First-principles data

At the LAK on r2SCAN geometries level, an In atom (bonded to 6 O; 3.44 Å from the defect) at interstitial H (charge -1; as H on metal; nearest metals In at 1.7 Å, Zn at 1.8 Å, In at 2.1 Å, In at 3.3 Å and In at 3.4 Å) in amorphous oxide of In and Zn in the atomic ratio 2:1 (remark: such values missed their lab check, which had only other elements; a learned potential made the glass; usually not the lowest form at this charge) shows a ¹¹⁵In quadrupolar coupling constant C_Q of 136 MHz.
According to HSE06 on r2SCAN geometries, an In atom (bonded to 5 O at 2.08 to 2.22 Å) in amorphous In-Zn oxide (In:Zn = 1:3) (defect-free, quenched sample 5) (remark: such values missed their lab check, which had only other elements; a learned potential made the glass) has a ¹¹⁵In quadrupolar coupling constant C_Q of -163 MHz.
According to HSE06 on r2SCAN geometries, an In atom (bonded to 5 O at 2.07 to 2.23 Å) in amorphous oxide of In and Zn in the atomic ratio 5:1 (defect-free, quenched sample 5) (remark: such values missed their lab check, which had only other elements; a learned potential made the glass) has a ¹¹⁵In quadrupolar coupling constant C_Q of -158 MHz.
At the r²SCAN level, an In atom (bonded to 6 O at 2.13 to 2.42 Å) in a-InGaZnO (In:Ga:Zn = 1:1:2) (defect-free, quenched sample 7) (remark: such values missed their lab check, which had only other elements; a learned potential made the glass) shows a ¹¹⁵In quadrupolar coupling constant C_Q of 147 MHz and an EFG tensor asymmetry of 0.52.
According to HSE06 on r2SCAN geometries, an In atom (bonded to 4 O; 3.90 Å from the defect) at interstitial H (charge +1; as a hydroxyl; nearest metals Ga at 2.4 Å, Ga at 2.5 Å, Ga at 2.9 Å, Ga at 2.9 Å and In at 3.4 Å) in a-InGaZnO (In:Ga:Zn = 2:3:1) (remark: such values missed their lab check, which had only other elements; a learned potential made the glass) has a ¹¹⁵In quadrupolar coupling constant C_Q of -379 MHz.
At the LAK on r2SCAN geometries level, an In atom (neighbours O at 2.10, 2.17, 2.18, 2.20, 2.33 and 2.49 Å; nearest metal Zn at 3.01 Å; 2.93 Å from the defect) at interstitial H (charge +1; as a hydroxyl; nearest metals Zn at 2.5 Å, In at 2.8 Å, In at 2.9 Å, In at 3.0 Å and In at 3.0 Å) in a-InGaZnO (In:Ga:Zn = 10:1:1) (remark: such values missed their lab check, which had only other elements; a learned potential made the glass; the structure isn't a minimum in HSE06; includes a lasting rearrangement of the glass) shows a ¹¹⁵In quadrupolar coupling constant C_Q of 129 MHz and an EFG tensor asymmetry of 0.67.
At the r²SCAN level, an In atom (bonded to 5 O and 1 H; to 6 O without the defect; 1.92 Å from the defect) at an O vacancy holding one H (charge +1; as H on metal; the missing O was bonded to 4 In; nearest metals In at 2.0 Å, In at 2.1 Å, In at 2.2 Å, In at 2.9 Å and In at 3.5 Å) in In2O3 in the amorphous state (remark: such values missed their lab check, which had only other elements; a learned potential made the glass) shows a ¹¹⁵In quadrupolar coupling constant C_Q of -93 MHz and an EFG tensor asymmetry of 0.40.
At the HSE06 on r2SCAN geometries level, an In atom (bonded to 5 O at 2.04 to 2.18 Å) in amorphous In-Ga oxide (In:Ga = 2:1) (defect-free, quenched sample 3) (remark: such values missed their lab check, which had only other elements; a learned potential made the glass) shows a ¹¹⁵In quadrupolar coupling constant C_Q of 260 MHz.